DFT results

Measurements on V2O5 (Pmmn) find a thermal conductivity of 4.4 W/(m K) (298 K). r²SCAN+U+rVV10 gives V2O5 [C2/m] (temperature: 300) a lattice thermal conductivity in r2SCAN+U with dispersion forces at 300 K in the best direction of 7.9 W/(m K), a mean lattice thermal conductivity with one isotope of each element at 300 K by the Boltzmann equation in r2SCAN+U of 4.74 W/(m K), a share of the heat-carrying phonons' scattering that is by four-phonon collisions at 300 K by the Boltzmann equation in r2SCAN+U of 18.0 %, a free path beyond which half of the heat is carried at 300 K by the Boltzmann equation in r2SCAN+U of 16.0 nm, a lattice thermal conductivity along a at 300 K by the Boltzmann equation in r2SCAN+U of 5.42 W/(m K) and a lattice thermal conductivity along b at 300 K by the Boltzmann equation in r2SCAN+U of 7.86 W/(m K). r²SCAN+U+rVV10 predicts that VPtF₈ [Pmna] (temperature: 300) (remark: without scattering by spins) has a lattice thermal conductivity in r2SCAN+U with dispersion forces at 300 K in the best direction of 7.2 W/(m K) and a mean lattice thermal conductivity with one isotope of each element at 300 K by the Boltzmann equation in r2SCAN+U of 4.63 W/(m K).